Calculated properties

Crystal & System & Method & Result \\
\hline
gas-phase HfF4 + CH3 → HfF3 + CH3F abstraction transition state & doublet path & ωB97X-D3(BJ) & breaking hafnium–fluorine bond distance 2.08 Å; Hf-F Mayer bond order (breaking bond) 0.51; r_C–F (forming bond) 1.72 Å; MBO of the forming C–F bond 0.37 \\
gaseous HfF2(NMe2)⁺ & singlet, cation of: (dimethylamido)difluorohafnium & ωB97X-D3(BJ) & centre-to-ligand Hf–F distance 1.877 Å; interatomic distance d(Hf-N) 1.938 Å; F–Hf–F valence angle 120 deg; smallest angle subtended at hafnium by its fluorine and nitrogen neighbours 109 deg; widest F–Hf–N angle 110 deg \\
ligand-exchange pathway from HfF4 + TiCl4 to HfClF3 + TiCl3F in the gas phase & - & ωB97X-D3(BJ) & reacting Hf-F bond length in reactant 1 1.90 Å; first-reactant Mayer bond order for the Hf–F bond that undergoes reaction 0.98; Hirshfeld charge q_Hf in reactant 1 1.07 e; d(Ti–Cl) of the reacting bond in the second reactant 2.16 Å; MBO of the reacting Ti–Cl bond in reactant 2 1.20; Hirshfeld charge of the titanium atom in the second reactant 0.42 e \\
gaseous HfF(NH2)⁺ & doublet, cation of: amidofluorohafnium & ωB97X-D3(BJ) & interatomic distance d(Hf-F) 1.841 Å; interatomic distance d(Hf-N) 1.941 Å; θ(F–Hf–N) 106 deg \\
gaseous HfF3(NH2)⁺ & doublet, cation of: amidotrifluorohafnium & ωB97X-D3(BJ) & centre-to-ligand Hf–F distance 1.870 Å; interatomic distance d(Hf-N) 2.286 Å; smallest ∠(F–Hf–F) 114 deg; largest fluorine–hafnium–fluorine bond angle 115 deg; smallest angle subtended at hafnium by its fluorine and nitrogen neighbours 103 deg; widest F–Hf–N angle 104 deg \\
gaseous HfF(NMe2)2⁻ & singlet, anion of: bis(dimethylamido)fluorohafnium & ωB97X-D3(BJ) & interatomic distance d(Hf-F) 1.959 Å; centre-to-ligand Hf–N distance 2.074 Å; θ(F–Hf–N) 123 deg; N–Hf–N valence angle 114 deg \\